{"compound": "Ag2CuSbS4", "space_group": "I-42m, No. 121", "method": "DFT (r2SCAN)", "electrons per atom (filled shells, Sb 5p)": 2.4, "electrons per atom (filled shells, S 3p)": 4.8, "band centre from the Fermi level (filled shells, S 3p) [eV]": -3.72}
{"compound": "CuHgSeCl", "space_group": "Pbam, No. 55", "method": "DFT (r2SCAN)", "electrons per atom (filled shells, Cl 3p)": 5.7, "band centre from the valence band top (filled shells, Cl 3p) [eV]": -3.52}
{"compound": "NaCaVCl6", "space_group": "P-31c", "method": "r2SCAN+U+rVV10", "electrons per atom (filled shells, V 3d)": 3.4, "band centre from the valence band top (filled shells, V 3d) [eV]": -1.83, "electrons per atom (filled shells, Cl 3p)": 5.6, "band centre from the valence band top (filled shells, Cl 3p) [eV]": -2.25}
{"compound": "K2MgPu3O12", "space_group": "P-1, No. 2", "method": "r2SCAN+U", "electrons per atom (filled shells, O 2p)": 4.5, "band centre from the valence band top (filled shells, O 2p) [eV]": -2.61}
{"compound": "Ti3PdIn4", "space_group": "P4/mmm, No. 123", "method": "DFT (r2SCAN)", "electrons per atom (filled shells, Ti 3d)": 2.9, "band centre from the Fermi level (filled shells, Ti 3d) [eV]": -1.22, "electrons per atom (filled shells, Pd 4d)": 9.4, "band centre from the Fermi level (filled shells, Pd 4d) [eV]": -3.20, "electrons per atom (filled shells, In 5s)": 1.1, "band centre from the Fermi level (filled shells, In 5s) [eV]": -6.32}
{"compound": "RbNa2LaBr6", "space_group": "R3", "method": "r2SCAN+rVV10", "electrons per atom (filled shells, Rb 4p)": 6.0, "band centre from the valence band top (filled shells, Rb 4p) [eV]": -8.78, "electrons per atom (filled shells, La 5d)": 1.6, "electrons per atom (filled shells, La 4f)": 0.2, "band centre from the valence band top (filled shells, La 4f) [eV]": -0.56, "electrons per atom (filled shells, Br 4p)": 5.6}
{"compound": "Sr2Rh3Sb", "space_group": "P63/mmc", "method": "DFT (r2SCAN)", "electrons per atom (filled shells, Rh 4d)": 8.6, "band centre from the Fermi level (filled shells, Rh 4d) [eV]": -1.95, "electrons per atom (filled shells, Sb 5s)": 1.6, "band centre from the Fermi level (filled shells, Sb 5s) [eV]": -10.10, "electrons per atom (filled shells, Sb 5p)": 3.6, "band centre from the Fermi level (filled shells, Sb 5p) [eV]": -3.83}
{"compound": "Co(SCN)2", "space_group": "C2/m, No. 12", "method": "r2SCAN+rVV10", "electrons per atom (filled shells, Co 3d)": 7.3, "band centre from the valence band top (filled shells, Co 3d) [eV]": -2.42, "electrons per atom (filled shells, C 2p)": 2.1, "band centre from the valence band top (filled shells, C 2p) [eV]": -4.97, "electrons per atom (filled shells, N 2p)": 3.7, "band centre from the valence band top (filled shells, N 2p) [eV]": -4.75}